Computed values

Formula, Space group, Case, Theory, Remark, Result
monoclinic HfO2, -, "interstitial iridium (Ir_i), spin state with total moment 0 μB for defect charge +1 and 1 μB for defect charge 0", DD-r2SCAN + one-dimensional multiphonon theory with HSE06 coupling, "one charge is never the lowest (negative U); the carrier changes its orbital on the way; from an extrapolated curve; near or past the s-wave limit, so it only shows fast capture; such values missed their lab check badly, and real capture can be far faster", electron capture cross section by direct multiphonon emission at 300 K for the defect in charge state +1 1.9e-13 cm²
β-Ga2O3, C2/m, "Ni on Ga's site, on the Ga site with 6 O neighbours at a mean 2.00 Å, net spin 0 μB at charge +1 and 1 μB at charge 0", r2SCAN + one-dimensional multiphonon theory with HSE06 coupling, "the host also self-traps holes; such values missed their lab check badly, and real capture can be far faster", "direct multiphonon-emission cross section for valence-band hole capture at 300 K, q = 0 1e-15 cm²"
4H-SiC, P63mc, "B on Si's site next to a vacancy of C, on the hexagonal site of C and the quasi-cubic site of Si, net spin 1 μB at charge 0 and 0 μB at charge -1", DD-r2SCAN + one-dimensional multiphonon theory with HSE06 coupling, "such values missed their lab check badly, and real capture can be far faster", electron capture cross section by direct multiphonon emission at 300 K for the defect in charge state 0 2.4e-14 cm²
wurtzite GaN, -, "interstitial gallium (Ga_i), spin state with total moment 0 μB for defect charge +3 and 1 μB for defect charge +2", HISS + one-dimensional multiphonon theory with HSE06 coupling, "from an extrapolated curve; near or past the s-wave limit, so it only shows fast capture; such values missed their lab check badly, and real capture can be far faster", electron capture cross section by direct multiphonon emission at 300 K for the defect in charge state +3 6.7e-14 cm²
diamond cubic Si, Fd-3m, "Ni on Si's site, net spin 1 μB at charge -1 and 2 μB at charge -2", HSE06 + one-dimensional multiphonon theory, "the spin is unsure; the carrier changes its orbital on the way; such values missed their lab check badly, and real capture can be far faster", "electron capture cross section by direct multiphonon emission at 300 K for the defect in charge state -1 2.8e-17 cm²; electron capture cross section by direct multiphonon emission at 150 K for the defect in charge state -1 1.5e-17 cm²; electron capture cross section by direct multiphonon emission at 450 K for the defect in charge state -1 3.5e-17 cm²; direct multiphonon electron capture coefficient at 300 K for the defect in charge state -1 5.9e-10 cm³/s; Ea of the electron capture cross section around 300 K, defect initially in charge state -1 0.02 eV"
β-Si3N4, #176, "zirconium dopant on a silicon site (ZrSi), spin state with total moment 0 μB for defect charge 0 and 1 μB for defect charge -1", HSE06 + one-dimensional multiphonon theory, "such values missed their lab check badly, and real capture can be far faster", "electron capture cross section by direct multiphonon emission at 300 K for the defect in charge state 0 4.2e-15 cm²; electron capture cross section by direct multiphonon emission at 150 K for the defect in charge state 0 4.7e-15 cm²; electron capture cross section by direct multiphonon emission at 450 K for the defect in charge state 0 4.5e-15 cm²; direct multiphonon electron capture coefficient at 300 K for the defect in charge state 0 5.8e-08 cm³/s; Ea of the electron capture cross section around 300 K, defect initially in charge state 0 0.00 eV"
α-quartz SiO2, P3221, "S on O's site next to a vacancy of O, net spin 1 μB at charge +1 and 0 μB at charge 0, in a metastable form at charge +1", HISS + one-dimensional multiphonon theory with HSE06 coupling, "one charge is never the lowest (negative U); from an extrapolated curve; depends on where the coupling is taken; such values missed their lab check badly, and real capture can be far faster", "direct multiphonon-emission cross section for valence-band hole capture at 300 K, q = 0 1.4e-17 cm²"
cubic In2O3, -, "sulfur dopant on an oxygen site (SO), spin state with total moment 1 μB for defect charge +1 and 0 μB for defect charge 0", HISS + one-dimensional multiphonon theory with HSE06 coupling, "one charge is never the lowest (negative U); the host also self-traps holes; from an extrapolated curve; such values missed their lab check badly, and real capture can be far faster", "direct multiphonon-emission cross section for valence-band hole capture at 300 K, q = 0 7.4e-16 cm²"
monoclinic Ga1 In1 O4 Zn1, #10, "zinc-hydrogen pair (Zn_Ga–H_i), no cation disorder, net spin moment per supercell 1 μB in charge state +1 and 0 μB in charge state 0", HSE06 + one-dimensional multiphonon theory, "from an extrapolated curve; near or past the s-wave limit, so it only shows fast capture; such values missed their lab check badly, and real capture can be far faster", "direct multiphonon-emission cross section for valence-band hole capture at 300 K, q = 0 6.6e-16 cm²; direct multiphonon-emission cross section for valence-band hole capture at 150 K, q = 0 1e-16 cm²; direct multiphonon-emission cross section for valence-band hole capture at 450 K, q = 0 1.5e-15 cm²; direct multiphonon rate coefficient for hole capture at T = 300 K into the defect with initial charge q = 0 5.4e-09 cm³/s; Ea(σp) near 300 K, q = 0 before capture 0.06 eV"
monoclinic ZrO2, P21/c, "Te on O's site, on the O site with 4 Zr neighbours at a mean 2.21 Å, net spin 0 μB at charge +6 and 1 μB at charge +5", HSE06 + one-dimensional multiphonon theory, "it has rearranged away from the named sites; one charge is never the lowest (negative U); an unsure charge correction; one vibration describes it poorly; the host also self-traps holes; the repulsion is overstated; such values missed their lab check badly, and real capture can be far faster", "direct multiphonon-emission cross section for valence-band hole capture at 300 K, q = +5 2.3e-23 cm²; direct multiphonon-emission cross section for valence-band hole capture at 450 K, q = +5 4.8e-22 cm²; direct multiphonon rate coefficient for hole capture at T = 300 K into the defect with initial charge q = +5 1.5e-16 cm³/s; Ea(σp) near 300 K, q = +5 before capture 0.21 eV"
wurtzite AlN, -, "germanium dopant on an aluminum site (GeAl), spin state with total moment 1 μB for defect charge 0 and 0 μB for defect charge -1", HISS + one-dimensional multiphonon theory with HSE06 coupling, "one charge is never the lowest (negative U); one vibration describes it poorly; near or past the s-wave limit, so it only shows fast capture; depends on where the coupling is taken; such values missed their lab check badly, and real capture can be far faster", electron capture cross section by direct multiphonon emission at 300 K for the defect in charge state 0 2e-13 cm²
α-Al2O3, R-3c, "Cd on Al's site, net spin 1 μB at charge 0 and 0 μB at charge -1", HISS + one-dimensional multiphonon theory with HSE06 coupling, "from an extrapolated curve; other routes probably dominate; depends on where the coupling is taken; such values missed their lab check badly, and real capture can be far faster", "direct multiphonon-emission cross section for valence-band hole capture at 300 K, q = -1 2.1e-15 cm²"
diamond (C), -, "substitutional fluorine (FC), spin state with total moment 2 μB for defect charge -1 and 1 μB for defect charge -2", r2SCAN + one-dimensional multiphonon theory with HSE06 coupling, "one charge would lose its carrier to a band; the carrier changes its orbital on the way; such values missed their lab check badly, and real capture can be far faster", electron capture cross section by direct multiphonon emission at 300 K for the defect in charge state -1 1.3e-23 cm²